Calculated properties

* silicon, (V_Si + V_Si) complex, charge +1, spin 1/2, about C2h symmetry, nucleus: Si with 3 Si at 2.36 to 2.44 Å, 3.7 Å from the atom with the most spin, mean of 4 alike: PBEsol on HSE06 geometries (remark: the ground state is unsure; not the lowest state that a search found; the isotropic part lacks core polarization) A_iso(²⁹Si) -26.4 MHz, A_dip(²⁹Si) (A∥ = A_iso + 2A_dip) 0.71 MHz